Calculated properties

Crystal	Case	Functional	Remark	Bond dissociation energy at 0 K [eV]
the gas-phase dissociation WCl2Br3 → WCl2Br2 + Br	-	CCSD(T)//ωB97X-D3(BJ)	not checked against measurements; some of this molecule's thresholds have a large triples correction	2.05
gas-phase dissociation SbMe2(NHtBu) → SbMe2 + NHtBu	-	CCSD(T)//ωB97X-D3(BJ)	not checked against measurements	2.60
the gas-phase dissociation LaCl3(CO) → LaCl2(CO) + Cl	-	PBE0-D3(BJ)//ωB97X-D3(BJ)	not checked against measurements	4.71
gas-phase dissociation AsMe2(NEtMe) → AsMe2 + NEtMe	-	B2GP-PLYP-D3(BJ)//ωB97X-D3(BJ)	not checked against measurements	2.40
gas-phase dissociation MnCp(CO)(N2) → MnCp(CO) + N2	-	ωB97M-V//ωB97X-D3(BJ)	not checked against measurements; a ground state's spin is unsure	0.15
gas-phase dissociation Ti(NMe2)3(OSiH3) → Ti(NMe2)2(OSiH3) + NMe2	-	ωB97M-V//ωB97X-D3(BJ)	not checked against measurements	3.20
gas-phase dissociation Hf(SiH3)(NMe2)3 → Hf(NMe2)3 + SiH3	-	ωB97M-V//ωB97X-D3(BJ)	not checked against measurements	3.20
gas-phase dissociation InCl(OtBu) → In(OtBu) + Cl	-	CCSD(T)//ωB97X-D3(BJ)	not checked against measurements	1.96
gas-phase removal of the THF ligand from Mo(CO)₅(thf) to give bare Mo(CO)₅	thf: tetrahydrofuran	r²SCAN-D4//ωB97X-D3(BJ)	not checked against measurements	1.13
gas-phase dissociation BMe2(CH2Ph) → BMe(CH2Ph) + CH3	-	PBE0-D3(BJ)//ωB97X-D3(BJ)	not checked against measurements	4.31
the gas-phase dissociation Sn(GeH3)Cl3 → SnCl3 + GeH3	-	CCSD(T)//ωB97X-D3(BJ)	not checked against measurements	2.71
gas-phase dissociation PMe2(tBu) → PMe2 + tBu	-	r²SCAN-D4//ωB97X-D3(BJ)	not checked against measurements	2.41
gas-phase dissociation Y(OH)(OEt)2 → Y(OH)(OEt) + OEt	-	r²SCAN-D4//ωB97X-D3(BJ)	not checked against measurements; a structure keeps a stray imaginary mode	4.49
gas-phase dissociation Co(CO)2(NO)(PMe3) → Co(CO)2(NO) + PMe3	-	B2GP-PLYP-D3(BJ)//ωB97X-D3(BJ)	not checked against measurements	2.05
the gas-phase dissociation InF3(NHMe2) → InF3 + HNMe2	-	CCSD(T)//ωB97X-D3(BJ)	not checked against measurements	1.72
the gas-phase dissociation SbMe2(NEtMe) → SbMe(NEtMe) + CH3	-	B2GP-PLYP-D3(BJ)//ωB97X-D3(BJ)	not checked against measurements	2.37
gas-phase dissociation MgCp(vinyl) → MgCp + C2H3	-	r²SCAN-D4//ωB97X-D3(BJ)	not checked against measurements	2.80
the gas-phase dissociation VH(vinyl)3 → VH(vinyl)2 + C2H3	-	ωB97M-V//ωB97X-D3(BJ)	not checked against measurements	2.04
gas-phase dissociation YCl3(NMe3) → YCl3 + NMe3	-	ωB97M-V//ωB97X-D3(BJ)	not checked against measurements	1.74
the gas-phase dissociation TeH(NEt2) → Te(NEt2) + H	-	r²SCAN-D4//ωB97X-D3(BJ)	not checked against measurements	2.38
the gas-phase dissociation CoCp(CO)(thf) → CoCp(CO) + THF	thf: tetrahydrofuran	PBE0-D3(BJ)//ωB97X-D3(BJ)	not checked against measurements; the double hybrid and the other functionals disagree; a ground state's spin is unsure	0.44
gas-phase dissociation Y(NH2)(NEtMe)2 → Y(NH2)(NEtMe) + NEtMe	-	PBE0-D3(BJ)//ωB97X-D3(BJ)	not checked against measurements	3.38
gas-phase removal of the THF ligand from SbCl₃(thf) to give bare SbCl₃	thf: tetrahydrofuran	ωB97M-V//ωB97X-D3(BJ)	not checked against measurements	0.48
gas-phase dissociation InMe3(SMe2) → InMe3 + Me2S	-	CCSD(T)//ωB97X-D3(BJ)	not checked against measurements	0.57
gas-phase dissociation ScCl2(NHtBu) → ScCl2 + NHtBu	-	r²SCAN-D4//ωB97X-D3(BJ)	not checked against measurements	4.12
the gas-phase dissociation NbF5(OMe2) → NbF5 + Me2O	-	ωB97M-V//ωB97X-D3(BJ)	not checked against measurements	1.02
gas-phase dissociation Te(NH2)(NEt2) → Te(NEt2) + NH2	-	PBE0-D3(BJ)//ωB97X-D3(BJ)	not checked against measurements	2.11
gas-phase dissociation TePhCl → TeCl + Ph	-	CCSD(T)//ωB97X-D3(BJ)	not checked against measurements	2.73
gas-phase dissociation P(NEtMe)2(OH) → P(NEtMe)(OH) + NEtMe	-	r²SCAN-D4//ωB97X-D3(BJ)	not checked against measurements	2.71
dissociation of TaCl₄(NiPr₂) into TaCl₃(NiPr₂) and Cl in the gas phase	-	ωB97M-V//ωB97X-D3(BJ)	not checked against measurements	3.59
the gas-phase dissociation CoF(iPr-amd) → Co(iPr-amd) + F	iPr-amd: N,N'-diisopropylacetamidinato	ωB97M-V//ωB97X-D3(BJ)	not checked against measurements	5.63
the gas-phase dissociation VCp(OH) → VCp + OH	-	PBE0-D3(BJ)//ωB97X-D3(BJ)	not checked against measurements	5.29